Task: estimate the DFT-HSE06 result for the (001) surface plane of TiNiSi-type YPdAl (15.3-Å-thick slab).
Answer: E_vac − EF 3.22 eV

Task: estimate the DFT-r2SCAN result for the (001) surface plane of intermetallic CaNiIn2 in Cmcm (11.3-Å-thick slab).
Answer: E_vac − EF 4.16 eV